Computed values

| Formula | Symmetry | System | Theory | E_form [eV] |
|---|---|---|---|---|
| KMgCl3 | P4/mbm | neutral Cl vacancy (2-fold site), 40-atom cell, from the pure elements | r2SCAN meta-GGA | 4.84 |
| Ag4CuIn | Cm, no. 8 | neutral vacant In site (13-fold site), 36-atom supercell, referenced to the pure elements | r2SCAN meta-GGA | 0.90 |